First-principles data

Xe (xenon) (space group P63/mmc, No. 194), at 1.5 GPa
functional: LDA
electron effective mass: 0.30 m_0

SnZnSSe (space group P3m1, No. 156), +1% biaxial strain in the (0001) plane
functional: TASK
electron effective mass: 0.58 m_0

CO2 (carbon dioxide) (space group P21/c, No. 14)
functional: HSE06
electron effective mass: 5.62 m_0

C10H10Cl2HgN6O2 (space group P-1, No. 2)
functional: r2SCAN+D3(BJ)
remark: doubtful
electron effective mass: 5.93 m_0

Mg3Cd2HgSe6 (magnesium cadmium mercury selenide) (space group P3m1, No. 156), at 4 GPa
functional: SCAN
electron effective mass: 0.14 m_0

NaHCl2 (space group Pnnm), +3% uniaxial strain along [010]
functional: r2SCAN
electron effective mass: 0.42 m_0

Cs4RbCuSb2 (cesium rubidium copper antimonide) (space group R-3m, No. 166), -1% uniaxial strain along [1-100]
functional: PBEsol
electron effective mass: 0.20 m_0

Hf2S3Se (space group Cm, No. 8)
functional: r2SCAN+D3(BJ)
electron effective mass: 0.83 m_0

Li2HgSnSSe3 (space group Cm, No. 8)
functional: optB88-vdW
electron effective mass: 0.15 m_0

YSiO (space group R-3m, No. 166)
functional: r2SCAN
remark: doubtful
electron effective mass: 0.78 m_0

SrPbSn2O6 (strontium lead tin oxide) (space group I-42m, No. 121), +1.5% biaxial strain in the (100) plane
functional: r2SCAN
electron effective mass: 0.40 m_0

urea (CH4N2O) (space group P-421m), at 6 GPa
functional: r2SCAN+D3(BJ)
electron effective mass: 0.74 m_0

B2SbAs (space group Cm, No. 8), +3% uniaxial strain along [100], other dimensions held
functional: WC
electron effective mass: 0.28 m_0

LiTePSe (space group R3m, No. 160)
functional: mBJ
electron effective mass: 0.09 m_0

GeHfO3 (space group Pm-3m, No. 221)
functional: BLYP
electron effective mass: 0.29 m_0

Li2GeI4 (space group I4/mmm, No. 139)
functional: SCAN
electron effective mass: 0.13 m_0

BaCaTi2O6 (barium calcium titanium oxide) (space group Amm2, No. 38), +3% biaxial strain in the (010) plane
functional: r2SCAN
electron effective mass: 0.90 m_0

C6H7NS3 (space group P21/m, No. 11)
functional: r2SCAN+D3(BJ)
electron effective mass: 1.79 m_0

La4SnPbO10 (lanthanum tin lead oxide) (space group P2/m, No. 10), +4.5% uniaxial strain along [010]
functional: r2SCAN
electron effective mass: 0.44 m_0

GaTlF6 (gallium thallium fluoride) (space group R-3, No. 148)
functional: PBEsol
electron effective mass: 0.55 m_0

Li2HCl (space group R-3m, No. 166), +1% biaxial strain in the (0001) plane
functional: WC
electron effective mass: 0.47 m_0

KAuC2N2 (space group R-3m, No. 166)
functional: r2SCAN
remark: doubtful: it relaxed to a cell whose proportions differ from the given one's by over 8%
electron effective mass: 0.67 m_0

KLi2IrH6 (space group P-3m1)
functional: LDA
electron effective mass: 0.53 m_0

In2Al2As3Sb (space group Fmm2, No. 42)
functional: SCAN+rVV10
electron effective mass: 0.07 m_0